[HSE06 hybrid DFT] Rb3InV2O8 in P-3m1: calculated minimum direct band gap = 5.07 eV